Cu(111) with an adatom, reaction CuI(PMe3)* → CuI(PMe3)(g) at the added Cu atom (originally bonded to 3 Cu), 1.37 nm² cell; RPBE//r²SCAN+rVV10 (remark: not checked against measurements); desorption energy of the etch product: 0.68 eV
CH3CC adsorbed on Si-terminated TaSi2(10-12); optB88-vdW//rev-vdW-DF2 (remark: the same calculation in rev-vdW-DF2 missed its lab check); formation energy (against CH4(g) and H2(g)): 2.57 eV
H_i close to the Si(001)–Al₂O₃ boundary, 6.4 Å into the amorphous Al2O3 from interface 2, the lower (001) face of Si against Al2O3, bonded to 1 O at charge +1, bonded to 2 Al at charge -1; r²SCAN (remark: one site in one model; shallow levels aren't counted); stable charge with the Fermi level at the VBM of Si: 1 e; stable charge with the Fermi level at the CBM of Si: -1 e
the gas-phase dissociative electron attachment e⁻ + SiHCl2Br → SiCl2Br⁻ + H; r²SCAN-D4//ωB97X-D3(BJ) (remark: not checked against measurements); thermochemical threshold energy at 0 K: 0.85 eV
interstitial F in amorphous InGaZnO4 (cooled at 3 K/ps), at a site where it rests at charge -1 as a fluoride ion, with F bonded to Zn at 2.01 Å, In at 2.10 Å, Zn at 2.44 Å, Fermi level at the conduction band minimum, against ½F2; HSE06 (relaxed in HSE06) (remark: a learned potential made the glass; not checked against measurements; one site in one model); formation energy (charge -1): -3.14 eV
missing O atom near the interface of amorphous HfO₂ with amorphous Al₂O₃, distance to interface 2 = 4.2 Å, in a-Al₂O₃, Al coordination number 3; HISS (remark: one site in one model; a metastable level in HSE06; the same calculation in HSE06 missed its lab check); transition level above valence band of amorphous HfO2 (+1/0): 3.70 eV
anatase TiO₂(001) hydroxylated to 4.7 terminal OH groups/nm², Ti atom (in Cl2Ti; bonded to 2 Cl, and to 2 O of the surface) of the adsorbed product of the step O-H* + O-TiCl3* → (O)2TiCl2* + HCl (earlier: TiCl4 binds at O-H and loses Cl as HCl), adsorption density 0.78 nm⁻²; r²SCAN on r²SCAN+rVV10 geometries (remark: the real surface's full reconstruction is left out; the product may have lower forms); Bader charge of Ti (ground state): 2.13 e; Bader charge of Ti (with the core hole, counting its charge): 1.91 e; adsorbate's gain of Bader electrons with the core hole (which overstates the charge transfer): 0.68
the gas-phase dissociative electron attachment e⁻ + SeO3 → SeO2 + O⁻; PBE0-D3(BJ)//ωB97X-D3(BJ) (remark: not checked against measurements); thermochemical threshold energy at 0 K: 0.69 eV
nitrogen-on-oxygen substitutional defect in amorphous indium-gallium-zinc oxide (In:Ga:Zn molar ratio of 2:1:1), O site with Zn–O = 1.98 Å and In–O = 2.07, 2.15, 2.28 Å before defect formation, EF = E_CBM, chemical potentials from ½N₂ and ½O₂; HISS (remark: a learned potential made the glass; not checked against measurements, and a related check on crystals missed; a single hole may be bound too weakly; one site in one model); formation energy (charge 0): 5.38 eV
(101) surface of α-cristobalite SiO₂ with a single-silanol density of 4.9 nm⁻², N atom (in a molecule with no bond to the surface; bonded to 2 C and Si; accepting an H bond from O) of intact adsorbed SiMe3(NMe2), adsorption density 0.61 nm⁻²; r²SCAN on r²SCAN+rVV10 geometries; Bader charge of N (ground state): -1.50 e; Bader charge of N (with the core hole, counting its charge): -1.32 e; adsorbate's gain of Bader electrons with the core hole (which overstates the charge transfer): 0.11
4H-silicon carbide, nearest-neighbor Cᵢ–B_C pair, 4H polytype, charge 0, spin 1/2, on the quasi-cubic site of C, about Cs symmetry, nucleus: C with 4 Si at 1.88 to 1.91 Å, 2.99 Å from the atom with the most spin; HSE06 (remark: this charge is never the stable one); isotropic ¹³C hyperfine coupling a: 12.0 MHz; axial ¹³C hyperfine coupling b (A∥ = a + 2b): 1.06 MHz; net spin on the atom (in its Voronoi cell): 0.009 electrons; net s spin on the atom (in its PAW sphere): 0.002 electrons; net p spin on the atom (in its PAW sphere): 0.002 electrons
gaseous BH(OH)2⁺, doublet, cation of: dihydroxyborane; ωB97X-D3(BJ); zero-point energy: 0.926 eV; lowest harmonic wavenumber: 92 cm-1; highest harmonic wavenumber: 3811 cm-1